Calculated properties

formula; case; method; result
third saddle point along the neutral hydrolysis path of the Si-N bond of SiF3-NHBH2 (cluster model for SiBN) in water; "3 further explicit waters, in pure water, associative path; at this point: Si-N breaks"; B3LYP-D4/C-PCM; "internuclear distance of the scissile Si–N bond to the leaving group 2.225 Å; absolute value of the imaginary frequency 148 cm^-1"
bixbyite indium(III) oxide; N_O-Ti_In pair, charge +3, spin 1/2, on the In site with 6 O at a mean 2.19 Å, about C1 symmetry, nucleus: O with 4 In at 2.11 to 2.27 Å, 3.41 Å from the atom with the most spin; HSE; "smallest-magnitude principal value of the ¹⁷O hyperfine tensor -0.36 MHz; intermediate-magnitude principal value of the ¹⁷O hyperfine tensor -0.42 MHz; largest-magnitude principal value of the ¹⁷O hyperfine tensor -7.44 MHz; A_iso^core(¹⁷O) 1.90 MHz"